Computed values

[r²SCAN] monoclinic Be7Si2Ti3 (#5): incompressibility = 145 GPa